First-principles data

compound; system; theory; remark; result
a-InGaZnO (In:Ga:Zn = 1:2:1); 36 Ga atoms, defect-free, quenched sample 3; LAK on r2SCAN geometries; "such values missed their lab check; a learned potential made the glass"; "overall mean magnitude of the ⁷¹Ga NMR quadrupolar coupling C_Q 17.4 MHz; magnitude of the ⁷¹Ga quadrupole coupling constant C_Q averaged over the 24 atoms with 4 O nearest neighbors 17.3 MHz; magnitude of the ⁷¹Ga quadrupole coupling constant C_Q averaged over the 11 atoms with 5 O nearest neighbors 17.7 MHz"
low-density non-crystalline InGaZnO4 (mass density 4.75 g/cm³); 24 Ga atoms, defect-free, quenched sample 4; DFT-r2SCAN; "such values missed their lab check; a learned potential made the glass"; "overall mean magnitude of the ⁷¹Ga NMR quadrupolar coupling C_Q 18.7 MHz; magnitude of the ⁷¹Ga quadrupole coupling constant C_Q averaged over the 22 atoms with 4 O nearest neighbors 19.2 MHz"
amorphous In-Ga-Zn oxide (In:Ga:Zn = 2:1:1); 18 Ga atoms, defect-free, quenched sample 4; HSE06 on r2SCAN geometries; "such values missed their lab check; a learned potential made the glass"; "overall mean magnitude of the ⁷¹Ga NMR quadrupolar coupling C_Q 14.4 MHz; magnitude of the ⁷¹Ga quadrupole coupling constant C_Q averaged over the 11 atoms with 4 O nearest neighbors 15.0 MHz; magnitude of the ⁷¹Ga quadrupole coupling constant C_Q averaged over the 6 atoms with 5 O nearest neighbors 12.9 MHz"
amorphous oxide of Ga and Zn in the atomic ratio 2:1; 48 Ga atoms, defect-free, quenched sample 1; LAK on r2SCAN geometries; "such values missed their lab check; a learned potential made the glass"; "overall mean magnitude of the ⁷¹Ga NMR quadrupolar coupling C_Q 15.1 MHz; magnitude of the ⁷¹Ga quadrupole coupling constant C_Q averaged over the 37 atoms with 4 O nearest neighbors 15.3 MHz; magnitude of the ⁷¹Ga quadrupole coupling constant C_Q averaged over the 11 atoms with 5 O nearest neighbors 14.2 MHz"
a-InGaZnO (In:Ga:Zn = 10:1:1); 6 Ga atoms, defect-free, quenched sample 2; LAK on r2SCAN geometries; "such values missed their lab check; a learned potential made the glass"; "overall mean magnitude of the ⁷¹Ga NMR quadrupolar coupling C_Q 13.6 MHz; magnitude of the ⁷¹Ga quadrupole coupling constant C_Q averaged over the 3 atoms with 4 O nearest neighbors 14.1 MHz; magnitude of the ⁷¹Ga quadrupole coupling constant C_Q averaged over the 3 atoms with 5 O nearest neighbors 13.1 MHz"
amorphous Ga-Zn oxide (Ga:Zn = 1:1); 36 Ga atoms, defect-free, quenched sample 1; DFT-r2SCAN; "such values missed their lab check; a learned potential made the glass"; "overall mean magnitude of the ⁷¹Ga NMR quadrupolar coupling C_Q 15.8 MHz; magnitude of the ⁷¹Ga quadrupole coupling constant C_Q averaged over the 30 atoms with 4 O nearest neighbors 15.9 MHz; magnitude of the ⁷¹Ga quadrupole coupling constant C_Q averaged over the 6 atoms with 5 O nearest neighbors 15.2 MHz"
a-InGaZnO (In:Ga:Zn = 3:1:1); 14 Ga atoms, defect-free, quenched sample 1; LAK on r2SCAN geometries; "such values missed their lab check; a learned potential made the glass"; "overall mean magnitude of the ⁷¹Ga NMR quadrupolar coupling C_Q 17.1 MHz; magnitude of the ⁷¹Ga quadrupole coupling constant C_Q averaged over the 6 atoms with 4 O nearest neighbors 16.2 MHz; magnitude of the ⁷¹Ga quadrupole coupling constant C_Q averaged over the 7 atoms with 5 O nearest neighbors 16.7 MHz"
amorphous In-Ga-Zn oxide (In:Ga:Zn = 1:3:2); 36 Ga atoms, defect-free, quenched sample 3; r2SCAN with semicore states; "such values missed their lab check; a learned potential made the glass"; "overall mean magnitude of the ⁷¹Ga NMR quadrupolar coupling C_Q 19.6 MHz; magnitude of the ⁷¹Ga quadrupole coupling constant C_Q averaged over the 22 atoms with 4 O nearest neighbors 20.6 MHz; magnitude of the ⁷¹Ga quadrupole coupling constant C_Q averaged over the 14 atoms with 5 O nearest neighbors 18.0 MHz"
amorphous oxide of In and Ga in the atomic ratio 3:1; 18 Ga atoms, defect-free, quenched sample 3; DFT-r2SCAN; "such values missed their lab check; a learned potential made the glass"; "overall mean magnitude of the ⁷¹Ga NMR quadrupolar coupling C_Q 17.0 MHz; magnitude of the ⁷¹Ga quadrupole coupling constant C_Q averaged over the 15 atoms with 4 O nearest neighbors 17.7 MHz; magnitude of the ⁷¹Ga quadrupole coupling constant C_Q averaged over the 3 atoms with 5 O nearest neighbors 13.9 MHz"
amorphous In-Ga-Zn oxide (In:Ga:Zn = 1:3:6); 21 Ga atoms, defect-free, quenched sample 3; DFT-r2SCAN; "such values missed their lab check; a learned potential made the glass"; "overall mean magnitude of the ⁷¹Ga NMR quadrupolar coupling C_Q 14.4 MHz; magnitude of the ⁷¹Ga quadrupole coupling constant C_Q averaged over the 19 atoms with 4 O nearest neighbors 15.2 MHz"
a-InGaZnO (In:Ga:Zn = 3:1:2); 12 Ga atoms, defect-free, quenched sample 6; LAK on r2SCAN geometries; "such values missed their lab check; a learned potential made the glass"; "overall mean magnitude of the ⁷¹Ga NMR quadrupolar coupling C_Q 14.0 MHz; magnitude of the ⁷¹Ga quadrupole coupling constant C_Q averaged over the 8 atoms with 4 O nearest neighbors 17.1 MHz; magnitude of the ⁷¹Ga quadrupole coupling constant C_Q averaged over the 4 atoms with 5 O nearest neighbors 7.90 MHz"
a-InGaZnO (In:Ga:Zn = 4:2:3); 16 Ga atoms, defect-free, quenched sample 5; r2SCAN with semicore states; "such values missed their lab check; a learned potential made the glass"; "overall mean magnitude of the ⁷¹Ga NMR quadrupolar coupling C_Q 15.9 MHz; magnitude of the ⁷¹Ga quadrupole coupling constant C_Q averaged over the 13 atoms with 4 O nearest neighbors 17.2 MHz; magnitude of the ⁷¹Ga quadrupole coupling constant C_Q averaged over the 3 atoms with 5 O nearest neighbors 10.2 MHz"